Calculated properties

rev-vdW-DF2 predicts that the CH₂C(C)C adsorbate on Ru(101̄5) has a net charge of the adsorbed species by Bader analysis of -1.13 e, an adsorption-induced work function change at a coverage of one adsorbate per 1.35 nm² of -0.10 eV and a highest adsorbate normal-mode frequency (harmonic approximation) of 3049 cm^-1.